First-principles data

Q: What does r²SCAN+U give for FeGa2(PO4)3 (space group Cmcm)?
A: The maximum local moment m_max is 3.99 Bohr magnetons, the magnetisation μ0M is 0.00 T and the E(lowest non-FM order) − E(FM) is -4 meV per magnetic atom.